{"formula": "B2 ruthenium monoaluminide", "sg": "Pm3̄m", "case": "Mg incorporated on the Ru sublattice", "xc": "PBEsol", "remark": "not checked against measurements", "triply degenerate eigenvalue of the elastic dipole tensor (> 0 for dilatation of the crystal) [eV]": 7.9}